Relaxed structures from a DFT study of interstitial Pt in HfZrO4 (P-1)

They can include metastable forms and reference structures, such as a clean host or a free molecule. Learned potentials proposed many of the starting structures, and made any amorphous part.

A periodic cell (Hf12O48PtZr12), relaxed in DD-RSH-CAM with forces of up to 0.22 eV/Å left:
73
Lattice="-6.0065 5.1987 -5.2178 -6.0416 -5.2094 -5.2139 -3.3502 0.0228 10.493" pbc="T T T"
O -8.542 -0.887 -7.064
Zr -10.26 0.186 -6.732
Hf -7.396 -2.4 -6.329
Hf -7.328 2.871 -6.213
O -9.05 1.696 -5.975
O -10.926 -1.265 -5.317
O -6.314 -3.949 -5.119
O -11.377 1.265 -5.083
O -6.233 1.259 -5.086
O -8.108 -1.721 -4.421
O -8.087 3.463 -4.364
Hf -9.817 -2.814 -4.106
Hf -9.823 2.374 -4.116
Zr -12.048 -0.217 -3.667
Zr -6.933 -0.219 -3.687
O -8.623 0.885 -3.375
O -5.369 -1.352 -2.735
O -10.478 -1.349 -2.717
O -5.351 3.81 -2.684
O -5.84 -3.861 -2.475
O -5.796 1.32 -2.474
O -10.929 1.363 -2.48
O -7.659 -0.908 -1.808
O -7.642 4.311 -1.794
O -12.739 -0.877 -1.743
O -2.401 -0.689 -1.626
Zr -9.351 0.191 -1.509
Zr -4.209 0.229 -1.484
Zr -14.459 0.215 -1.449
Hf -6.466 -2.39 -1.072
Hf -6.449 2.807 -1.062
O -8.165 -3.509 -0.754
O -8.141 1.712 -0.763
O -3.087 1.792 -0.783
O -10.041 -1.355 -0.114
O -4.902 -1.275 -0.112
O -10.388 1.126 0.07
O -5.35 1.273 0.149
O -12.323 -1.828 0.838
O -7.229 -1.692 0.788
O -7.201 3.508 0.811
Hf -8.914 -2.83 1.111
Hf -8.919 2.424 1.091
Zr -11.181 -0.337 1.487
Zr -6.043 -0.211 1.527
Zr -0.886 -0.228 1.557
O -13.08 0.628 1.746
O -2.596 0.89 1.834
O -7.701 -4.277 1.89
O -7.743 0.92 1.874
Pt -11.633 2.375 1.864
O -9.605 -1.337 2.495
O -4.484 -1.332 2.498
O -9.38 3.954 2.598
O -10.025 -3.829 2.771
O -4.906 1.335 2.76
O -10.084 1.366 2.791
O -6.803 -0.911 3.383
Zr -8.47 0.224 3.726
Zr -3.327 0.219 3.725
Hf -5.581 -2.362 4.125
Hf -5.564 2.777 4.151
O -7.279 -3.448 4.503
O -7.28 1.678 4.49
O -9.192 -1.269 5.117
O -4.022 -1.289 5.095
O -9.096 3.954 5.223
O -4.425 1.23 5.381
O -6.528 -1.478 5.952
Hf -8.187 -2.8 6.312
Hf -8.025 2.361 6.39
Zr -5.072 -0.193 6.869
O -6.808 0.914 7.152

A periodic cell (Hf12O48PtZr12, charge -1, net moment 1 μB), relaxed in DD-RSH-CAM with forces of up to 0.10 eV/Å left:
73
Lattice="-6.0065 5.1987 -5.2178 -6.0416 -5.2094 -5.2139 -3.3502 0.0228 10.493" pbc="T T T"
O -8.543 -0.871 -7.051
Zr -10.27 0.199 -6.747
Hf -7.399 -2.404 -6.347
Hf -7.32 2.817 -6.276
O -9.03 1.651 -5.929
O -10.926 -1.254 -5.321
O -6.335 -3.953 -5.129
O -11.381 1.274 -5.084
O -6.21 1.259 -5.051
O -8.111 -1.718 -4.412
O -8.08 3.458 -4.387
Hf -9.811 -2.813 -4.098
Hf -9.815 2.377 -4.108
Zr -12.046 -0.213 -3.661
Zr -6.946 -0.196 -3.686
O -8.624 0.902 -3.347
O -10.475 -1.343 -2.713
O -5.39 -1.317 -2.744
O -5.361 3.812 -2.684
O -5.849 -3.838 -2.483
O -5.806 1.332 -2.459
O -10.935 1.361 -2.465
O -7.671 -0.899 -1.801
O -7.638 4.313 -1.794
O -12.744 -0.876 -1.74
O -2.425 -0.717 -1.645
Zr -14.478 0.213 -1.451
Zr -9.355 0.209 -1.486
Zr -4.212 0.242 -1.489
Hf -6.48 -2.385 -1.077
Hf -6.456 2.809 -1.051
O -8.17 -3.51 -0.763
O -3.082 1.795 -0.776
O -8.138 1.712 -0.745
O -10.029 -1.335 -0.108
O -4.896 -1.282 -0.122
O -10.38 1.155 0.107
O -5.332 1.279 0.143
O -12.302 -1.816 0.844
O -7.231 -1.705 0.768
O -7.195 3.505 0.827
Hf -8.927 -2.838 1.117
Hf -8.918 2.399 1.148
Zr -11.167 -0.301 1.527
Zr -6.022 -0.229 1.507
Zr -0.889 -0.241 1.534
O -13.147 0.558 1.703
O -2.595 0.883 1.828
O -7.707 -4.286 1.882
O -7.656 0.917 1.854
Pt -11.854 2.268 1.89
O -9.601 -1.358 2.501
O -4.443 -1.331 2.51
O -9.409 3.946 2.585
O -10.03 -3.838 2.773
O -9.842 1.34 2.847
O -4.889 1.339 2.764
O -6.782 -0.966 3.294
Zr -3.332 0.208 3.73
Zr -8.395 0.205 3.756
Hf -5.591 -2.353 4.166
Hf -5.547 2.79 4.164
O -7.306 -3.437 4.489
O -7.24 1.679 4.511
O -9.227 -1.265 5.11
O -4.013 -1.307 5.124
O -9.094 3.947 5.198
O -4.42 1.227 5.375
O -6.586 -1.305 5.796
Hf -8.22 -2.741 6.284
Hf -8.015 2.379 6.395
Zr -5.118 -0.248 6.851
O -6.81 0.947 7.179

A periodic cell (Hf12O48PtZr12, charge -2), relaxed in DD-RSH-CAM with forces of up to 0.20 eV/Å left:
73
Lattice="-6.0065 5.1987 -5.2178 -6.0416 -5.2094 -5.2139 -3.3502 0.0228 10.493" pbc="T T T"
O -8.563 -0.889 -7.066
Zr -10.279 0.2 -6.767
Hf -7.41 -2.417 -6.37
Hf -7.312 2.814 -6.316
O -9.031 1.647 -5.955
O -10.947 -1.251 -5.333
O -6.33 -3.941 -5.135
O -11.387 1.282 -5.094
O -6.205 1.268 -5.03
O -8.146 -1.701 -4.43
O -8.086 3.469 -4.416
Hf -9.825 -2.811 -4.109
Hf -9.82 2.388 -4.121
Zr -12.06 -0.205 -3.67
Zr -6.961 -0.191 -3.713
O -8.626 0.926 -3.358
O -5.393 -1.295 -2.769
O -10.488 -1.336 -2.729
O -5.381 3.81 -2.693
O -5.853 -3.828 -2.503
O -5.827 1.337 -2.454
O -10.937 1.375 -2.469
O -12.751 -0.861 -1.753
O -7.69 -0.91 -1.846
O -7.652 4.311 -1.815
O -2.449 -0.714 -1.66
Zr -14.506 0.217 -1.47
Zr -9.365 0.217 -1.503
Zr -4.226 0.254 -1.499
Hf -6.499 -2.384 -1.108
Hf -6.481 2.814 -1.053
O -8.17 -3.531 -0.782
O -3.088 1.788 -0.771
O -8.137 1.698 -0.737
O -10.035 -1.348 -0.133
O -4.913 -1.287 -0.147
O -10.356 1.114 0.096
O -5.338 1.284 0.127
O -7.277 -1.686 0.688
O -12.304 -1.812 0.825
O -7.217 3.512 0.826
Hf -8.952 -2.856 1.096
Hf -8.948 2.38 1.177
Zr -11.167 -0.313 1.522
Zr -6.036 -0.251 1.465
Zr -0.893 -0.233 1.515
O -13.171 0.525 1.699
O -2.593 0.897 1.814
O -7.709 -4.269 1.875
O -7.631 0.921 1.871
Pt -11.837 2.226 1.875
O -9.621 -1.389 2.479
O -4.428 -1.303 2.476
O -9.408 3.938 2.589
O -4.899 1.343 2.747
O -10.042 -3.856 2.76
O -9.807 1.291 2.897
O -6.82 -1.093 3.142
Zr -3.354 0.202 3.713
Zr -8.295 0.146 3.806
Hf -5.554 2.797 4.146
Hf -5.63 -2.339 4.23
O -7.315 -3.444 4.496
O -7.247 1.713 4.497
O -9.281 -1.276 5.094
O -4.009 -1.303 5.102
O -9.102 3.956 5.185
O -4.432 1.224 5.348
O -6.757 -1.01 5.532
Hf -8.179 -2.696 6.266
Hf -8.028 2.39 6.392
Zr -5.217 -0.316 6.802
O -6.824 0.986 7.197

A periodic cell (Hf12O48PtZr12, charge +1, net moment 1 μB), relaxed in HSE06 with forces of up to 0.19 eV/Å left:
73
Lattice="-6.0065 5.1987 -5.2178 -6.0416 -5.2094 -5.2139 -3.3502 0.0228 10.493" pbc="T T T"
O -8.504 -0.869 -6.995
Zr -10.262 0.218 -6.712
Hf -7.365 -2.397 -6.265
Hf -7.409 2.79 -6.289
O -9.075 1.684 -5.941
O -10.9 -1.268 -5.305
O -6.308 -3.935 -5.135
O -11.402 1.27 -5.083
O -6.243 1.26 -5.068
O -8.102 -1.731 -4.382
O -8.128 3.467 -4.396
Hf -9.828 -2.81 -4.101
Hf -9.828 2.376 -4.086
Zr -12.041 -0.218 -3.679
Zr -6.935 -0.207 -3.664
O -8.646 0.879 -3.356
O -10.488 -1.331 -2.661
O -5.348 -1.346 -2.706
O -5.297 3.883 -2.745
O -5.801 -3.861 -2.507
O -5.804 1.36 -2.476
O -10.964 1.335 -2.43
O -12.923 -1.047 -1.906
O -7.641 -0.865 -1.756
O -2.536 -0.882 -1.822
O -7.614 4.335 -1.812
Zr -9.343 0.232 -1.452
Zr -4.232 0.227 -1.496
Hf -6.464 -2.386 -1.065
Hf -6.434 2.835 -1.086
O -8.19 -3.463 -0.782
O -8.136 1.746 -0.777
O -3.054 1.743 -0.788
O -4.896 -1.267 -0.097
O -9.986 -1.266 -0.024
Pt -12.791 0.087 0.008
O -5.355 1.282 0.142
O -10.38 1.314 0.213
O -7.191 -1.736 0.845
O -7.181 3.517 0.772
O -12.302 -1.718 0.907
Hf -8.919 -2.809 1.106
Hf -8.854 2.416 1.117
Zr -6.019 -0.208 1.541
Zr -0.911 -0.219 1.5
O -7.799 -4.353 1.821
Zr -10.919 -0.167 1.755
O -2.609 0.881 1.808
O -7.721 0.894 1.866
O -12.717 1.065 2.009
O -4.446 -1.344 2.522
O -9.644 3.865 2.477
O -9.479 -1.368 2.616
O -10.163 -3.815 2.717
O -9.969 1.357 2.85
O -4.901 1.364 2.75
O -6.701 -0.833 3.47
Zr -8.731 -5.032 3.582
Zr -3.317 0.226 3.713
Zr -8.394 0.24 3.817
Hf -5.544 -2.357 4.154
Hf -5.508 2.8 4.168
O -7.393 -3.358 4.358
O -7.241 1.744 4.518
O -4.009 -1.241 5.117
O -9.229 3.909 5.112
O -9.137 -1.243 5.206
O -4.47 1.288 5.341
O -6.356 -1.708 6.024
Hf -8.089 -2.755 6.369
Hf -8.062 2.405 6.375
Zr -5.206 -0.2 6.726
O -6.884 0.901 7.074

A periodic cell (Hf12O48PtZr12, charge +1, net moment 1 μB), relaxed in DD-RSH-CAM with forces of up to 0.17 eV/Å left:
73
Lattice="-6.0065 5.1987 -5.2178 -6.0416 -5.2094 -5.2139 -3.3502 0.0228 10.493" pbc="T T T"
O -8.515 -0.883 -7.021
Zr -10.256 0.222 -6.715
Hf -7.37 -2.396 -6.26
Hf -7.413 2.789 -6.29
O -9.061 1.661 -5.926
O -10.912 -1.265 -5.317
O -6.298 -3.933 -5.129
O -11.389 1.269 -5.072
O -6.232 1.261 -5.06
O -8.121 -1.704 -4.405
O -8.142 3.494 -4.424
Hf -9.828 -2.81 -4.102
Hf -9.823 2.38 -4.09
Zr -12.047 -0.221 -3.677
Zr -6.939 -0.206 -3.667
O -8.629 0.905 -3.332
O -5.313 3.883 -2.753
O -10.503 -1.327 -2.668
O -5.366 -1.339 -2.714
O -5.788 -3.864 -2.498
O -5.79 1.357 -2.465
O -10.948 1.335 -2.422
O -12.924 -1.05 -1.907
O -7.661 -0.889 -1.783
O -2.548 -0.902 -1.845
O -7.63 4.31 -1.838
Zr -9.338 0.233 -1.451
Zr -4.23 0.225 -1.49
Hf -6.464 -2.384 -1.066
Hf -6.437 2.833 -1.083
O -8.172 -3.489 -0.76
O -3.039 1.721 -0.768
O -8.12 1.72 -0.75
O -4.909 -1.268 -0.107
O -9.995 -1.267 -0.032
Pt -12.8 0.061 0.017
O -10.368 1.315 0.218
O -5.343 1.284 0.151
O -7.207 -1.712 0.823
O -7.196 3.544 0.754
O -12.298 -1.733 0.899
Hf -8.916 -2.807 1.1
Hf -8.849 2.421 1.117
Zr -6.021 -0.205 1.536
Zr -0.917 -0.218 1.498
Zr -10.931 -0.16 1.749
O -7.785 -4.332 1.849
O -2.59 0.906 1.834
O -7.707 0.916 1.889
O -12.724 1.068 2.006
O -4.461 -1.341 2.51
O -9.648 3.878 2.475
O -9.497 -1.36 2.606
O -10.147 -3.82 2.725
O -4.883 1.357 2.758
O -9.965 1.349 2.85
O -6.722 -0.85 3.441
Zr -8.719 -5.031 3.585
Zr -3.314 0.223 3.715
Zr -8.391 0.243 3.821
Hf -5.55 -2.347 4.152
Hf -5.511 2.789 4.167
O -7.378 -3.371 4.385
O -7.23 1.724 4.535
O -4.02 -1.242 5.109
O -9.24 3.913 5.105
O -9.149 -1.245 5.195
O -4.455 1.29 5.35
O -6.368 -1.687 6.008
Hf -8.089 -2.745 6.37
Hf -8.055 2.394 6.379
Zr -5.21 -0.202 6.72
O -6.868 0.913 7.102

A periodic cell (Hf12O48PtZr12, charge +3, atomic moments summing to 0.9 μB), relaxed in r2SCAN with forces of up to 0.30 eV/Å left:
73
Lattice="-6.0065 5.1987 -5.2178 -6.0416 -5.2094 -5.2139 -3.3502 0.0228 10.493" pbc="T T T"
O -8.533 -0.877 -6.986
Zr -10.23 0.23 -6.695
Hf -7.348 -2.391 -6.302
Hf -7.318 2.814 -6.299
O -9.028 1.766 -6.01
O -10.875 -1.29 -5.252
O -6.292 -3.944 -5.101
O -6.252 1.282 -5.092
O -11.273 1.31 -5.036
O -8.073 -1.77 -4.387
O -8.04 3.482 -4.367
Hf -9.788 -2.823 -4.138
Hf -9.737 2.414 -4.114
Zr -6.9 -0.228 -3.702
Zr -11.7 -0.175 -3.508
O -8.642 0.847 -3.387
O -5.309 -1.371 -2.715
O -5.371 3.848 -2.672
O -10.326 -1.394 -2.608
O -5.795 1.341 -2.491
O -5.865 -3.863 -2.45
O -10.867 1.364 -2.398
O -2.462 -0.864 -1.798
O -12.719 -0.821 -1.771
O -7.574 -0.863 -1.729
O -7.735 4.306 -1.695
Zr -14.519 0.195 -1.454
Zr -4.191 0.202 -1.523
Zr -9.261 0.243 -1.41
Hf -6.382 -2.362 -1.083
Hf -6.339 2.724 -1.077
O -8.197 -3.49 -0.83
O -3.022 1.735 -0.797
O -8.122 1.797 -0.743
O -4.892 -1.262 -0.107
Pt -7.71 -5.193 0.034
O -10.024 -1.264 -0.03
O -5.361 1.285 0.096
O -10.492 1.283 0.172
O -7.263 -1.776 0.808
O -12.363 -1.714 0.863
O -7.188 3.513 0.894
Hf -9.046 -2.703 1.142
Hf -9.002 2.384 1.149
Zr -6.124 -0.222 1.474
Zr -0.866 -0.174 1.52
Zr -11.194 -0.181 1.589
O -7.65 -4.284 1.759
O -2.667 0.842 1.836
O -7.81 0.885 1.795
O -12.923 0.885 1.864
O -4.518 -1.343 2.463
O -9.52 3.885 2.515
O -9.589 -1.319 2.556
O -10.014 -3.827 2.737
O -5.059 1.415 2.673
O -10.076 1.392 2.78
O -6.743 -0.826 3.452
Zr -3.685 0.196 3.574
Zr -8.484 0.25 3.767
Hf -5.648 -2.393 4.179
Hf -5.596 2.844 4.204
O -7.344 -3.462 4.432
O -7.311 1.791 4.453
O -4.112 -1.289 5.101
O -9.133 -1.261 5.158
O -9.093 3.966 5.167
O -4.51 1.311 5.318
O -6.357 -1.745 6.075
Hf -8.067 -2.792 6.364
Hf -8.037 2.413 6.368
Zr -5.155 -0.209 6.761
O -6.852 0.899 7.052
